crystal  symmetry  system  theory  remark  formation energy with the Fermi level at midgap [eV]
ordered Ga₀.₇₅Al₀.₂₅Sb  P4̄3m  O atom occupying a Sb lattice site, growth conditions giving the lowest defect formation energy  r2SCAN+rVV10 with HSE06 band edges  further charges may be stable  4.22
Sr2MgMoO6  I4/m  O vacancy, site 4e at 0 0 0.26, in the growth that favours it most  r2SCAN with HSE06 band edges  further charges may be stable  -1.51